Calculated properties

* (100)-oriented ordered Mg$_{0.8}$Zn$_{0.2}$S surface in C2/m, monoclinic, t$_{film}$ = 21.2 Å: HSE06@PBE calculated band gap 2.37 eV
* SrPbTi2O6 in P4mm: WC calculated widest gap near the Fermi level 1.778 eV, calculated gap between filled and empty levels 1.778 eV; vs experimental value: Pb0.5Sr0.5TiO3 (alloy): optical gap 3.55 eV (film)
* Sb2SSeTe in R3m: PBE+D3(BJ) calculated smallest direct gap 0.477 eV
* Cd$_{3}$Pd in Pm$\bar{3}$m, cubic, neutral Pd self-interstitial, calculated in a cell of 32 atoms: PBEsol largest shift of a host atom 1.180 Å
* GaAl3PSb3 in Cm, (010) surface, 6.3 Å film: PBEsol mean distance to the nearest neighbour 2.510 Å, distance between the film's outermost nuclei 4.959 Å, shortest distance between two atoms 2.332 Å
* (11$\bar{2}$0)-oriented wurtzite CdSe surface, t$_{film}$ = 4.3 Å: PBEsol ionization energy 5.91 eV; vs experimental value: CdSe (P63mc): ionisation energy 6.65 eV
* GaAlAsSb in P3m1, Ge substituting for Sb, under -2% of biaxial strain in the (0001) plane (on the ordered crystal's own axes), 1 in 9: LDA (remark: doubtful) substitution energy -0.05 eV
* PtNiTi$_{2}$Si$_{2}$ in P$\bar{4}$m2, tetragonal: TASK hole mass (harmonic mean over directions) 0.800 m_e
* Ga$_{3}$Al$_{3}$As$_{4}$P$_{2}$ in Cm, monoclinic: PBEsol hole mass (harmonic mean over directions) 0.208 m_e, energy of mixing from AlGaAs2 and AlGaP2 in the Cm structure 12.12 meV/atom
* (010)-oriented C54 TiGe$_{2}$ surface, t$_{film}$ = 4.3 Å: r2SCAN density of states within about 0.2 eV of the Fermi level 0.608 states/eV per atom
* Ge$_{2}$P$_{2}$Te in P$\bar{3}$m1, trigonal, two-dimensional (2D) nanosheet, 3-layer: PBE+D3(BJ) mean distance to the nearest neighbour 2.429 Å, height between the outermost atoms 27.98 Å, mean spacing of the layers 10.12 Å
* Si$_{7}$C in C2/m, monoclinic, neutral vacancy on the Si sublattice (site 1 of 7), calculated in a cell of 32 atoms: optB88-vdW density of states within about 0.4 eV of the Fermi level 0.139 states/eV per atom
* TiNbRu4Al2 in R-3m, (10-10) surface, 3.7 Å film: PBEsol surface energy 2.97 J/m2
* D03 LaMg$_{3}$, Nd on the La site, 1 in every 8 substituted: PBEsol (remark: doubtful) substitution energy 0.16 eV
* ordered Hf$_{0.5}$Zr$_{0.5}$S$_{2}$ in P2$_{1}$/m, monoclinic, two-dimensional (2D) nanosheet, 2-layer: vdW-DF electron affinity 5.30 eV
* Fe2P-type Pd$_{2}$Ge: PET-OMat-S (machine-learned potential) volume 15.4 Å³/atom